Q: What does HSE06 hybrid DFT give for BaS$_3$Y$_2$ in P$\bar{3}$m1?
A: The density of electronic states g(E) within roughly 0.4 eV on either side of the Fermi level is 0.320 states/eV per atom.

Task: estimate the rMS-RPBEl result for UOSe (uranium oxide selenide) in P4/nmm (remark: doubtful).
Answer: density of electronic states g(E) within roughly 0.4 eV on either side of the Fermi level 1.686 states/eV per atom and spin polarization near the Fermi level 97.26 %

Q: What does revTPSS give for a neutral Ge$_{Si}$ center (site 3 of 4) in GeSi$_4$Sn$_3$ in P3m1 (32 atoms/cell)?
A: The density of electronic states g(E) within roughly 0.4 eV on either side of the Fermi level is 0.054 states/eV per atom.

Q: What does DFT (PBEsol) give for a neutral Hf$_{Cr}$ center in Cr$_4$HfTi in F$\bar{4}$3m (24 atoms/cell)?
A: The density of electronic states g(E) within roughly 0.4 eV on either side of the Fermi level is 0.781 states/eV per atom.

Task: estimate the HSE06 hybrid DFT result for a neutral H interstitial in MgSc2InN in P4/mmm (30-atom cell).
Answer: density of electronic states g(E) within roughly 0.4 eV on either side of the Fermi level 0.174 states/eV per atom

Q: What does HSE12s give for a neutral Ge$_{Pd}$ center (site 3 of 3) in GePd$_5$RuSi$_2$ in Amm2 (36 atoms/cell)?
A: The density of electronic states g(E) within roughly 0.4 eV on either side of the Fermi level is 0.271 states/eV per atom.

Task: estimate the DFT-LDA result for D024 TiPd3 in P63/mmc.
Answer: density of electronic states g(E) within roughly 0.4 eV on either side of the Fermi level 0.535 states/eV per atom

Q: What does r2SCAN-L give for a neutral V$_{Hf}$ center in HfNSc in P3m1 (27 atoms/cell)?
A: The density of electronic states g(E) within roughly 0.4 eV on either side of the Fermi level is 0.708 states/eV per atom.

Task: estimate the DFT (PBEsol) result for a Nb$_{Sc}$ center in Ir$_3$RuSc$_4$ in I4/mmm (1/16 substitution).
Answer: density of electronic states g(E) within roughly 0.4 eV on either side of the Fermi level 0.269 states/eV per atom

Q: What does DFT (PBEsol) give for the neutral point defect Ni_{Si} (next to 3 Ni, 1 Ru and 6 Si) in triclinic RuPtNi2Si8 in P-1 (simulation box of 36 atoms)?
A: The density of electronic states g(E) within roughly 0.4 eV on either side of the Fermi level is 0.325 states/eV per atom.

Q: What does rVV10 give for Hf$_3$S$_2$Se$_3$Te in Cm?
A: The density of electronic states g(E) within roughly 0.4 eV on either side of the Fermi level is 0.135 states/eV per atom.

Task: estimate the r2SCAN-L result for a La$_{Ti}$ center in AlB2-type titanium diboride (1/8 substitution).
Answer: density of electronic states g(E) within roughly 0.4 eV on either side of the Fermi level 0.175 states/eV per atom

Task: estimate the r2SCAN+SOC result for Sn substituting for Ga (11-fold site) in Mg7Ga4 in P-6m2 (1 in 12).
Answer: density of electronic states g(E) within roughly 0.4 eV on either side of the Fermi level 0.281 states/eV per atom

Q: What does r2SCAN+D3(BJ) give for Sb substituting for Sn in La5AuSn2 in Pbam (25% Sb)?
A: The density of electronic states g(E) within roughly 0.4 eV on either side of the Fermi level is 0.942 states/eV per atom.

Q: What does rMS-RPBEl give for CoNi3Cu3 in R3m?
A: The density of electronic states g(E) within roughly 0.4 eV on either side of the Fermi level is 0.802 states/eV per atom, the spin polarization near the Fermi level is -59.34 % and the largest atomic spin magnetic moment is 1.816 μ_B.

Q: What does HSE06 hybrid DFT give for a neutral Ru vacancy in V2Ru in I4/mmm (27-atom cell)?
A: The density of electronic states g(E) within roughly 0.4 eV on either side of the Fermi level is 0.557 states/eV per atom.